First-principles data

gas-phase dissociative electron attachment e⁻ + MoCp(CO)2(NO) → MoCp(CO)2 + NO⁻
functional: B2GP-PLYP-D3(BJ)//ωB97X-D3(BJ)
remark: not checked against measurements
thermodynamic threshold (T = 0 K): 3.95 eV